Calculations on Al4NiCoRu2 (#139) with SevenNet-l3i5 (machine-learned potential) yield a Hill shear modulus of 62.03 GPa, a Young's modulus (Voigt–Reuss–Hill average) of 167.8 GPa, a single-crystal elastic constant C11 of 282.7 GPa, a single-crystal elastic constant C12 of 157.3 GPa, a single-crystal elastic constant C13 of 145.1 GPa and a single-crystal elastic constant C33 of 254.4 GPa.